TiAl5 in Cmmm, (100) surface plane, 7.9 Å film by GGA-PBEsol → workfunction 4.40 eV
Pt8In in I4/mmm by MACE-MPA-0 (machine-learned potential) → K0 223 GPa
In2F3 in P-1 by PBEsol0 → calculated width of the largest electronic gap close to EF 1.785 eV, calculated highest occupied to lowest unoccupied eigenvalue gap 1.785 eV
TiCoGe2 in P4/nmm, (100) surface plane, 7.4 Å film by r2SCAN meta-GGA → surface energy σ 1.75 J m⁻²